According to HISS, the complex formed by a substitutional tin impurity at the hafnium site and a substitutional tantalum impurity at the hafnium site (Sn_Hf–Ta_Hf) in monoclinic HfO2 (space group P2_1/c, #14) (spin magnetic moments of 1 and 2 μB in charge states -2 and -3, respectively) (remark: the pair isn't bound at some charges; such values missed their lab check) has a ΔE_rel at q = -2, initial geometry q = -3 of 0.93 eV, a Huang–Rhys factor in charge state -2, starting from the geometry of charge state -3 of 17, an effective phonon energy ħΩ in charge state -2, along the -2/-3 configuration coordinate of 46 meV, a ΔE_rel at q = -3, initial geometry q = -2 of 0.86 eV, a Huang–Rhys factor in charge state -3, starting from the geometry of charge state -2 of 17 and an effective phonon energy ħΩ in charge state -3, along the -2/-3 configuration coordinate of 44 meV.
At the HISS level, a substitutional nitrogen impurity at the oxygen site (N_O) in anatase TiO2 (space group I4_1/amd, #141) (total spin moment of 2 μB in the +3 charge state and 1 μB in the +2 charge state, with a metastable structure in the +3 charge state) (remark: one charge is never the lowest (negative U); a lower electronic state was found; such values missed their lab check) shows a ΔE_rel at q = +3, initial geometry q = +2 of 1.86 eV and a ΔE_rel at q = +2, initial geometry q = +3 of 1.81 eV.
At the HISS level, the complex formed by a substitutional carbon impurity at the oxygen site and an oxygen vacancy (C_O–V_O) in α-quartz SiO2 (spin magnetic moments of 1 and 0 μB in charge states -1 and -2, respectively) (remark: such values missed their lab check) shows a ΔE_rel at q = -1, initial geometry q = -2 of 1.62 eV, a Huang–Rhys factor in charge state -1, starting from the geometry of charge state -2 of 30, an effective phonon energy ħΩ in charge state -1, along the -1/-2 configuration coordinate of 46 meV, a ΔE_rel at q = -2, initial geometry q = -1 of 1.61 eV, a Huang–Rhys factor in charge state -2, starting from the geometry of charge state -1 of 29 and an effective phonon energy ħΩ in charge state -2, along the -1/-2 configuration coordinate of 48 meV.
According to HSE, a substitutional nitrogen impurity at the oxygen site (N_O) in HfZrO4 (space group Pc, #7) (O site, CN = 2 Hf + 1 Zr, ⟨d⟩ = 2.11 Å, M = 1 μB (q = +2) and 0 μB (q = +1), metastable geometry for q = +2) (remark: such values missed their lab check) has a ΔE_rel at q = +2, initial geometry q = +1 of 1.35 eV, a Huang–Rhys factor in charge state +2, starting from the geometry of charge state +1 of 36, an effective phonon energy ħΩ in charge state +2, along the +2/+1 configuration coordinate of 33 meV, a ΔE_rel at q = +1, initial geometry q = +2 of 1.40 eV, a Huang–Rhys factor in charge state +1, starting from the geometry of charge state +2 of 35 and an effective phonon energy ħΩ in charge state +1, along the +2/+1 configuration coordinate of 35 meV.
According to DD-r²SCAN, interstitial Ru in 4H-SiC (space group P63mc) (net spin 0 μB at charge +2 and 1 μB at charge +1) (remark: such values missed their lab check) has a ΔE_rel at q = +2, initial geometry q = +1 of 0.45 eV, a Huang–Rhys factor in charge state +2, starting from the geometry of charge state +1 of 7.4, an effective phonon energy ħΩ in charge state +2, along the +2/+1 configuration coordinate of 54 meV, a ΔE_rel at q = +1, initial geometry q = +2 of 0.31 eV, a Huang–Rhys factor in charge state +1, starting from the geometry of charge state +2 of 5.8 and an effective phonon energy ħΩ in charge state +1, along the +2/+1 configuration coordinate of 44 meV.
According to r²SCAN, interstitial aluminum (Al_i) in α-Al2O3 (total spin moment of 0 μB in the -1 charge state and 1 μB in the -2 charge state, with a metastable structure in the -1 charge state) (remark: a lower electronic state was found; such values missed their lab check) has a ΔE_rel at q = -1, initial geometry q = -2 of 1.62 eV, a Huang–Rhys factor in charge state -1, starting from the geometry of charge state -2 of 34, an effective phonon energy ħΩ in charge state -1, along the -1/-2 configuration coordinate of 40 meV, an effective phonon energy ħΩ in charge state -2, along the -1/-2 configuration coordinate of 52 meV and a free-to-bound emission linewidth at 0 K (hole capture in charge state -2) of 0.57 eV.
At the HISS level, the complex formed by a substitutional phosphorus impurity at the silicon site and the oxygen interstitial (P_Si–O_i) in β-Si3N4 (total spin moment of 1 μB in the -2 charge state and 0 μB in the -3 charge state, with a metastable structure in the -2 charge state) (remark: it has rearranged away from the named sites; one charge is never the lowest (negative U); such values missed their lab check) shows a ΔE_rel at q = -2, initial geometry q = -3 of 1.27 eV, a Huang–Rhys factor in charge state -2, starting from the geometry of charge state -3 of 21, an effective phonon energy ħΩ in charge state -2, along the -2/-3 configuration coordinate of 54 meV, a ΔE_rel at q = -3, initial geometry q = -2 of 1.51 eV, a Huang–Rhys factor in charge state -3, starting from the geometry of charge state -2 of 24 and an effective phonon energy ħΩ in charge state -3, along the -2/-3 configuration coordinate of 58 meV.
According to HSE, Mo on Ti's site in tetragonal SrTiO3 (space group I4/mcm) (net spin 1 μB at charge +1 and 2 μB at charge 0) (remark: depends on the cell's size; may include a distortion of the host itself; such values missed their lab check) has a ΔE_rel at q = +1, initial geometry q = 0 of 0.92 eV, a Huang–Rhys factor in charge state +1, starting from the geometry of charge state 0 of 17, an effective phonon energy ħΩ in charge state +1, along the +1/0 configuration coordinate of 44 meV, a ΔE_rel at q = 0, initial geometry q = +1 of 0.86 eV, a Huang–Rhys factor in charge state 0, starting from the geometry of charge state +1 of 16 and an effective phonon energy ħΩ in charge state 0, along the +1/0 configuration coordinate of 44 meV.
According to HSE, N on O's site next to Sn on In's site in InGaZnO4 (space group P2/m) (with its cations ordered, on the In site with 6 O neighbours at a mean 2.19 Å and the O site with 1 Ga + 3 In neighbours at a mean 2.15 Å, net spin 1 μB at charge +3 and 2 μB at charge +2, in a metastable form at charge +2) (remark: it has rearranged away from the named sites; one charge is never the lowest (negative U); the pair isn't bound at some charges; from an extrapolated curve; such values missed their lab check) has a ΔE_rel at q = +2, initial geometry q = +3 of 0.96 eV.
At the DD-r²SCAN level, the complex formed by a substitutional tin impurity at the indium site and an oxygen vacancy (Sn_In–V_O) in c-In2O3 (on In bonded to 6 O at 2.19 Å on average, magnetization 1 μB per cell at charge +2 and 0 μB per cell at charge +1) (remark: one charge is never the lowest (negative U); the pair isn't bound at some charges; such values missed their lab check) shows a ΔE_rel at q = +2, initial geometry q = +1 of 0.92 eV, a Huang–Rhys factor in charge state +2, starting from the geometry of charge state +1 of 35, an effective phonon energy ħΩ in charge state +2, along the +2/+1 configuration coordinate of 22 meV and an effective phonon energy ħΩ in charge state +1, along the +2/+1 configuration coordinate of 22 meV.
At the HSE level, interstitial silicon (Si_i) in Si-I (total spin moment of 1 μB in the +1 charge state and 0 μB in the 0 charge state, with a metastable structure in the 0 charge state) (remark: one charge is never the lowest (negative U); such values missed their lab check) shows a ΔE_rel at q = +1, initial geometry q = 0 of 0.43 eV and a ΔE_rel at q = 0, initial geometry q = +1 of 0.20 eV.
According to DD-r²SCAN, interstitial H in zinc-blende AlAs (space group F-43m) (net spin 1 μB at charge 0 and 0 μB at charge -1) (remark: one charge is never the lowest (negative U); from an extrapolated curve; such values missed their lab check) has a ΔE_rel at q = 0, initial geometry q = -1 of 0.65 eV and a Huang–Rhys factor in charge state 0, starting from the geometry of charge state -1 of 29.